(11-20) ordered In0.5Ga0.5Te surface [R-3m], thickness t = 6.4 Å by BLYP -> work function φ 4.14 eV
(010) ZrTaMo surface [Cmmm], thickness t = 6.9 Å by SevenNet-l3i5 (machine-learned potential) -> surface energy per unit area 1.54 J/m2
(11-20) hexagonal yttrium disilicide surface, thickness t = 10.2 Å by WC (remark: doubtful: it includes the strain energy of another functional's geometry) -> surface energy per unit area 0.76 J/m2
(001) protactinium dicarbide surface [I4/mmm], thickness t = 15.2 Å by r2SCAN -> electronic DOS in a window of about ±0.2 eV centered on the Fermi energy 0.930 states/eV per atom
BiCuSeO [P4/nmm], (100) surface, 5.9 Å film by PBE -> work function φ 3.97 eV
Pb3C2Ge [P3m1], (11-20) surface, 4.0 Å film by PET-OMat-S (machine-learned potential) -> surface energy per unit area 0.51 J/m2
(100) ScTaAl2 surface [Pmn21], thickness t = 7.6 Å by PBE -> work function φ 3.40 eV
ordered Ga1.5Al0.5O3 [R3], Ge-for-Ga substitution (site 2 of 3), with 8.33% germanium by r2SCAN -> lattice parameter a 4.950 Å, lattice parameter c 13.38 Å, avg. dopant–NN distance (6 neighbors) 2.055 Å, ΔV_atom/V_atom 1.305 %